1. Mn2Mo2O7F2 in Imm2, No. 44: r2SCAN+U+rVV10 crystallographic density D_x 4.32 g/cm³, ΔE vs. competing phases 93 meV per atom
2. B5SeS4 in P-1, No. 2: r2SCAN crystallographic density D_x 2.88 g/cm³, ΔE vs. competing phases 12 meV per atom, cohesive energy per atom 4.95 eV per atom